Simulation summary

MgGaO(BO3) (Pnma), (102) surface, ending in MgGa over MgGaO8, from the bulk band edges by HSE06 -> valence band maximum below the vacuum level 7.9 eV
ordered Ba3.5Ca0.5IrO6(01-12) slab (R32), terminated by BaCa (out of Ba3Ca), with O and O beneath, from the bulk band edges by r2SCAN (remark: The ionisation energy lies outside the usual range, so it may be wrong) -> valence band maximum below the vacuum level 2.3 eV